Computed values

According to r2SCAN meta-GGA, Cr at the Σ17 (530)/[001] STGB of body-centered cubic Mo (substituting for Mo 2.6 Å from the boundary plane, one solute atom per 0.87 nm²) (remark: this method missed its lab check) has a solute binding energy relative to a substitutional site in bulk Mo, negative if bound of -0.18 eV.
At the r2SCAN meta-GGA level, Co at the Mo(110)/TaN(0001) coincidence interface with N-terminated WC-type TaN (substituting for Mo 3.1 Å from the interface plane, one solute atom per 1.05 nm², matched at 15:14 surface cells, rotated by 0.4°, TaN strained by 1.4% and -0.7%) (remark: not checked against measurements; an idealized interface, with no sites tried inside the TaN) shows a solute binding energy relative to a substitutional site in bulk Mo, negative if bound of -0.34 eV.